Simulation summary

crystal, symmetry, system, functional, calculated smallest direct gap [eV]
cadmium zinc indium oxide (CdZn2In2O6), R3m, -, DFT-r2SCAN, 0.803
ordered Ge0.25Si0.75O2, Pmmm, "+2.4% biaxial strain in the (001) plane, other dimensions held", GLLB-SC, 5.681